Calculations on the (010) surface of Pt2GeSi in Pmc21 (18.1 Å film) with WC yield an electronic density of states near the Fermi level (within about 0.2 eV) of 0.395 states/eV per atom.

With r²SCAN+rVV10, we obtain for orthorhombic TaNbN2 in No. 38 (remark: doubtful: it includes the strain energy of another functional's geometry) a formation enthalpy of -1.4 eV per atom.

With MACE-MPA-0 (machine-learned potential), we obtain for rhombohedral SrHfCO in No. 160 a formation enthalpy of -1.5 eV per atom.

With PBE, we obtain for the (11-20) surface of MgSnCTe in R3m (5.8 Å film) a calculated Eg of 0.3 eV.

With r2SCAN, we obtain for a neutral Ti_Hf center (site 1 of 4) in monoclinic Hf4TiC2N3 in No. 8 (pure-element reservoirs, 30-atom supercell) a formation energy of 0.2 eV.

With PBE, we obtain for Fe2GeSi in P21 an a-axis length of 4.577 angstrom, a unit-cell parameter b of 4.576 angstrom, a unit-cell edge length c of 4.585 angstrom, a density ρ of 7.345 g/cm³, a mean distance to the closest neighbouring atom of 2.331 angstrom and a lattice angle β of the conventional cell of 90.68 degrees.

With PBE, we obtain for a neutral Ge-on-Si antisite (site 3 of 3) in Ge7Si3 in R3m (40-atom cell) an average outward breathing displacement of the defect's nearest neighbours of 0.039 angstrom and a maximum host-atom displacement Δr_max of 0.047 angstrom.

Calculations on a sheet of Mo4Se7S in R3m (1 layer) with MACE-MPA-0+D3(BJ) (machine-learned potential) yield a formation enthalpy of -0.6 eV per atom.

With PBE, we obtain for orthorhombic GaAlN2(100) in No. 31 (4.8 Å thick layer) an E_vac − E_VBM of 5.4 eV.

With PBEsol+D3(BJ), we obtain for a P_S center (site 2 of 2) in trigonal Cd8S4Te3Se in No. 156 (12.5% P-doped) a calculated HOMO-LUMO gap of 0.000 eV.

With optB88-vdW, we obtain for GaAlNAs in P3m1 an electronic density of states near the Fermi level (within about 0.4 eV) of 0.111 states/eV per atom.

Calculations on tetragonal Pb4TeSSe2(110) in No. 99 (6.1 Å thick layer) with PBEsol yield an E_vac − E_VBM of 4.4 eV.

Calculations on half-Heusler YNiSb with PBE yield a GH of 55.77 GPa, an E_VRH of 138.8 GPa, a C11 of 185.0 GPa, a C12 of 43.48 GPa, a C44 of 47.53 GPa and an isotropic Poisson ratio (VRH) of 0.245.

With PBEsol, we obtain for hexagonal CoAg(11-20) in No. 187 (9.3 Å thick layer) a surface formation energy of 1.2 J m⁻².

With r²SCAN+SOC, we obtain for Bi substituting for Hf (next to 3 C and 3 N) in Hf2ZrCN2 in P3m1 (1 in 8) (remark: doubtful: it includes the strain energy of another functional's geometry) a ΔE_sub of 7.6 eV.

With r2SCAN, we obtain for a two-dimensional crystal of 2H-niobium disulfide (N = 2 layers) an electronic density of states near the Fermi level (within about 0.2 eV) of 0.842 states/eV per atom.

Calculations on rutile titanium dioxide(001) (7.4 Å thick layer) with PBEsol yield an electron affinity (EA) of 4.1 eV. Experimentally, TiO2 (rutile, P42/mnm) has an electron affinity of 3.9 eV (approximate).

Calculations on trigonal Sc2VN3 in No. 164 with r²SCAN+D3(BJ) yield a formation enthalpy of -1.9 eV per atom.

Calculations on a (110) film of MgAg2La (about 10 Å thick (on the ordered crystal's own axes)) with PBEsol yield an electron work function of 2.8 eV.

With PET-OMat-S (machine-learned potential), we obtain for the (010) surface of MgCuAl2 in Cmcm (13.8 Å film) a surface formation energy of 0.9 J m⁻².

Calculations on rhombohedral Hf3Zr2C5 in No. 166 with LDA (remark: doubtful: it includes the strain energy of another functional's geometry) yield a formation enthalpy of -1.0 eV per atom.

Calculations on rhombohedral In2CN in No. 166 with r2SCAN yield an electronic density of states near the Fermi level (within about 0.2 eV) of 0.423 states/eV per atom and an average band velocity magnitude at EF of 5.012 10⁵ m/s.

Calculations on a Cd_In center (site 2 of 2) in orthorhombic Ag3Cu3In2 in No. 25 (25% Cd-doped) with WC yield an electronic density of states near the Fermi level (within about 0.4 eV) of 0.296 states/eV per atom.

Calculations on orthorhombic MnFe2Co(010) in No. 65 (3.9 Å thick layer) with PBEsol (remark: doubtful) yield a surface formation energy of 2.6 J m⁻².